{"compound": "rock-salt CdS", "space_group": "Fm-3m", "method": "r2SCAN", "calculated smallest direct gap [eV]": 2.312, "measured": "CdS (hexagonal, P63mc): band gap = 2.42 eV"}
{"compound": "ordered GaP0.5As0.5", "space_group": "Pmn2_1", "method": "HSE06@PBE", "calculated smallest direct gap [eV]": 1.985, "measured": "GaP0.5As0.5 (alloy, F-43m): smallest direct gap = 2.04 eV (polycrystal, 1e+17 carriers per cm³, 300 K, electroreflectance)"}
{"compound": "indium(III) arsenide (InAs)", "system": "[111] axis strained uniaxially by +0.75%", "method": "HSE06", "calculated smallest direct gap [eV]": 0.352, "measured": "unstrained InAs (F-43m): band gap = 0.35 eV (bulk)"}
{"compound": "ordered Hf0.75Zr0.25O2", "space_group": "P-4m2", "system": "under biaxial strain of -1.5% in the (100) plane, other dimensions fixed", "method": "HSE06@PBE", "calculated smallest direct gap [eV]": 6.337}